Simulation summary

formula & space group & case & theory & volume per atom [Å^3/atom] \\
\hline
C₂N₄O₄Te₃ & C2/c & +1.2% uniaxial deformation along [010] & r²SCAN+D3(BJ) & 17.7 \\